DFT results

| Formula | Space group | Theory | Result |
|---|---|---|---|
| Ti3VO8 | P2/m | r2SCAN | DOS near EF (about ±0.4 eV) 0.173 states/eV per atom; spin polarization near EF 99.05 %; maximum atom-resolved spin moment 0.841 μ_B |
| BiTaC₂ | P3m1 | r2SCAN+rVV10 | DOS near EF (about ±0.4 eV) 0.305 states/eV per atom |